DFT results

DFT (r2SCAN) gives Hf1 Ni2 Si2 [I4/mmm, tetragonal] a lattice parameter a of 3.724 Å and a c of 9.623 Å.